Q: What does RPBE on r2SCAN geometries give for Ti in solid solution in ruthenium monoaluminide (RuAl) [No. 221] (rich limits from the elemental reference phases or the onset of spontaneous vacancy formation, neglecting secondary compound phases) (remark: the same calculation in r2SCAN missed its lab check; this route is in doubt)?
A: The equilibrium E<sub>a</sub> for Ru-vacancy-assisted diffusion from the ground-state site, Ru-rich is 5.40 eV, the equilibrium E<sub>a</sub> for Al-vacancy-assisted diffusion from the ground-state site, Ru-rich is 5.39 eV, the equilibrium E<sub>a</sub> for Ru-vacancy-assisted diffusion from the ground-state site, Al-rich is 2.25 eV and the equilibrium E<sub>a</sub> for Al-vacancy-assisted diffusion from the ground-state site, Al-rich is 7.31 eV.

Q: What does HSE06 on r2SCAN geometries give for an O atom (bonded to 2 In and 1 Ga; 2.76 Å from the defect) at an O vacancy holding one H (charge +1; as H on metal; the missing O was bonded to 1 Ga and 2 Zn; nearest metals Ga at 1.9 Å, Zn at 2.0 Å, Zn at 2.3 Å, In at 3.0 Å and Ga at 3.4 Å) in amorphous phase of In-Ga-Zn-O with 5:1:3 cation stoichiometry (remark: such values missed their lab check; a learned potential made the glass)?
A: The ¹⁷O quadrupole coupling C_Q (eQV_zz/h) is 5.07 MHz.

Q: What does HSE06 on r2SCAN geometries give for a Ga atom (neighbours O at 1.86, 1.89, 2.00, 2.03, 2.08 and 2.24 Å; nearest metal Ga at 2.77 Å; 4.28 Å from the defect) at interstitial H (charge 0; as H on metal; nearest metals Ga at 2.0 Å, Ga at 2.7 Å, Ga at 2.8 Å, Ga at 3.0 Å and Ga at 3.1 Å) in amorphous ternary oxide containing indium and gallium in a mole ratio of 1 to 2 (remark: a learned potential made the glass; this form is never the stable one in HSE06)?
A: The s-like net spin within the atom's PAW radius is 0.001 electrons, the n<sub>p</sub>↑ − n<sub>p</sub>↓ within the atomic PAW sphere is 0.001 electrons and the spin-up minus spin-down d occupation in the atom's PAW sphere is 0.000 electrons.

Q: What does r2SCAN give for substitutional Pb on the Si site at the Lomer dislocation core in elemental silicon (Si) [No. 227] (Burgers vector 1/2⟨110⟩, line along ⟨110⟩, glide plane (001), core structure: 5/7 ring, one defect per 15.4 Å of line) (remark: this method missed its lab check; the crystal between the cell's cores is strongly sheared)?
A: The dislocation binding energy for a Fermi level 0.21 eV above the valence band maximum, positive if attractive is 1.25 eV and the dislocation binding energy for a Fermi level 0.54 eV above the valence band maximum, positive if attractive is 1.25 eV.

Q: What does optB88-vdW//r2SCAN+rVV10 give for the reaction [C2H5O]* + HfCp(NMe2)3 → NMe2* + [C2H5O]Hf(C5H5)(NMe2)2 (HfCp(NMe2)3 = (cyclopentadienyl)tris(dimethylamido)hafnium) at a full inhibitor layer of ethanol (bound by EtOH → C2H5O* + ½ H2; 5.7 per nm²) on Ru(0001) (clean surface) (1.57 nm² periodic slab model) (remark: not checked against measurements)?
A: The adsorbed-product state energy with respect to the isolated reactants is -0.39 eV and the reaction energy from the separated reactants to the separated products is 0.08 eV.

Task: estimate the RPBE//rev-vdW-DF2 result for the reaction TiCpCl3* + SiI3* → TiCpCl2* + SiClI3* on Si-terminated C54-TiSi2(111) (remark: this method puts whole depositions too far uphill).
Answer: reaction energy relative to isolated adsorbed species, without coadsorbate interactions 0.92 eV

Q: What does PBEsol give for interstitial O at the metastable form of the coincidence interface of Al-terminated θ-CuAl2(001) with N-terminated WC-type TaN(0001) (A = 1.08 nm² per solute, coincidence lattice of 3:15 surface meshes, azimuthal rotation 15°, TaN strained by 0.1% and -3.7%) (remark: the same calculation in r2SCAN missed its lab check; an idealized interface, with no sites tried inside the TaN; the clean interface may be only metastable; a lower structure may exist; the fracture surfaces are metastable; the conductor would break within itself first)?
A: The ΔW<sub>sep</sub> per solute atom (Rice-Wang), solute on the CuAl<sub>2</sub> fracture surface, negative for embrittlement is 0.12 eV.

Task: estimate the PBEsol result for wurtzite Al0.67Sc0.33N with B on 16.7% of the cation sites ((0001) film at +1% biaxial strain, one quasi-random Al24Sc16B8N48 cell, uniform polarization reversal through the layered hexagonal structure).
Answer: ½ΔP on switching, c-axis component 91.3 μC/cm2

Q: What does scalar-relativistic ωB97M-V give for the technetium–cesium neutral-atom pair in isolation (lowest unrestricted SCF solution located) (remark: unlike r2SCAN's)?
A: The net number of unpaired electrons at 0.5 Å is 2, the net number of unpaired electrons at 1.8 Å is 2, the net number of unpaired electrons at 2 Å is 2 and the net number of unpaired electrons at 2.4 Å is 2.

Q: What does scalar-relativistic ωB97M-V give for the scandium–tantalum neutral-atom pair in isolation (lowest-energy electronic solution found, classical scattering integral over the repulsive part of the pair potential, energy as E<sub>CM</sub>) (remark: not checked against measurements)?
A: The momentum-transport cross section for collisions at 100 eV is 4.12 Å², the momentum-transport cross section for collisions at 300 eV is 2.61 Å², the momentum-transport cross section for collisions at 1000 eV is 1.46 Å² and the momentum-transport cross section for collisions at 3000 eV is 0.770 Å².

Q: What does LAK on r2SCAN geometries give for an O atom (bonded to 3 In; 2.95 Å from the defect) at an O vacancy (charge 0; the missing O was bonded to 3 In; nearest metals In at 1.4 Å, In at 2.1 Å, In at 2.2 Å, In at 3.2 Å and In at 3.6 Å) in amorphous In-Ga-Zn oxide (In:Ga:Zn = 10:1:1) (remark: such values missed their lab check; a learned potential made the glass)?
A: The ¹⁷O quadrupole coupling C_Q (eQV_zz/h) is 5.18 MHz.

Task: estimate the HSE06 result for a substitutional barium impurity at the gallium site in IGZO (ZnInGaO<sub>4</sub>) [No. 160] (remark: not checked against measurements).
Answer: spectral width of the emission at room temperature (e⁻ capture, initial q = 0) 0.60 eV